{"compound": "wurtzite AlN", "system": "point defect C_N", "method": "the study of a defect (r²SCAN, against HSE06's band edges)", "defect formation enthalpy at mid-gap E_F under the growth conditions most favourable to the defect [eV]": 1.30}
{"compound": "TiAg2O3", "space_group": "C2/c", "method": "evGW0", "calculated band gap [eV]": 2.9}
{"compound": "Nb3Sb2Te5", "space_group": "I-43m", "method": "hybrid DFT (HSE06)", "calculated E_g^dir [eV]": 1.49, "calculated band gap in the presence of spin-orbit coupling [eV]": 1.16}
{"compound": "InAsTe3", "space_group": "P21/m", "method": "r²SCAN+rVV10", "modulus of rigidity (G) [GPa]": 17, "Young's modulus of elasticity [GPa]": 43}
{"compound": "TiOsP", "space_group": "P-62m", "method": "DFT (r2SCAN)", "mass per unit volume [g/cc]": 10.77, "decomposition energy ΔE_d (compound minus competing phases) [meV per atom]": 19, "cohesive energy (E_coh) [eV/atom]": 6.28, "N(E_F) [per eV per atom]": 0.80}
{"compound": "CrCaO4", "space_group": "I41/amd", "method": "DFT (r2SCAN)", "electron–phonon contribution to dE_g/dT near 300 K (r2SCAN phonons, no thermal expansion) [meV/K]": -0.734}
{"compound": "Zn4Cd4Mg7PbS16", "space_group": "I-4", "method": "evGW0", "calculated band gap [eV]": 2.5}
{"compound": "Pt17BeO36", "space_group": "P-3m1", "method": "optB86b-vdW", "magnetization M [μB/atom]": 0.0}